Simulation summary

HSE06 ΔSCF on r2SCAN+rVV10 geometries gives a C atom (in C3H9O3Si; bonded to 3 H and O; one of 3 alike) of the adsorbed product of the step O-H* + SiPh(OMe)3 → O-Si(OMe)3* + C6H6 on amorphous SiO2 surface at a coverage of 4.1 OH per nm² (coverage 0.69 per nm²) (remark: not checked against measurements; one small patch, and a learned potential made the glass; the surface is metastable, as it has a lower form; the product may have lower forms) a core-level C 1s binding-energy shift relative to C bonded to 3 H and O in gaseous SiPh(OMe)3 of 0.10 eV.